DFT results

Task: estimate the PET-MAD-S 1.6 (machine-learned potential) result for CsRbS (#216).
Answer: lowest Γ-point phonon frequency excluding acoustic modes (imaginary reported as negative) 68.98 cm-1

Task: estimate the r²SCAN result for BiCuOTe (#129) (+0.75% [100] uniaxial strain).
Answer: lowest Γ-point phonon frequency excluding acoustic modes (imaginary reported as negative) 26.22 cm-1

Q: What does optPBE-vdW give for Pd2PtMg (#123) (biaxially strained by -1% in the (001) plane)?
A: The lowest Γ-point phonon frequency excluding acoustic modes (imaginary reported as negative) is 118.1 cm-1.

Q: What does MACE-MPA-0 (machine-learned potential) give for Sr2MgZnN (P4/mmm)?
A: The lowest Γ-point phonon frequency excluding acoustic modes (imaginary reported as negative) is 61.04 cm-1.

Task: estimate the PBEsol result for Co2Ca2Ge2C (#12).
Answer: lowest Γ-point phonon frequency excluding acoustic modes (imaginary reported as negative) 122.8 cm-1

Task: estimate the PBEsol result for AuCaSrSb (#216) (-0.75% [100] uniaxial strain).
Answer: lowest Γ-point phonon frequency excluding acoustic modes (imaginary reported as negative) 43.02 cm-1

When BaBr2 (orthorhombic, Pnma) is measured, the refractive index is 1.75 (at 589 nm).
Q: What does PBEsol give for hexagonal barium dibromide?
A: The lowest Γ-point phonon frequency excluding acoustic modes (imaginary reported as negative) is 39.63 cm-1, the average electronic part of the relative permittivity is 3.896, the zero-frequency electronic refractive index (directional average) is 1.974 and the Δn (n_e − n_o) is -0.029.

Task: estimate the PBEsol result for MgSc2S4 (#160).
Answer: lowest Γ-point phonon frequency excluding acoustic modes (imaginary reported as negative) 59.96 cm-1, average electronic part of the relative permittivity 6.495 and zero-frequency electronic refractive index (directional average) 2.549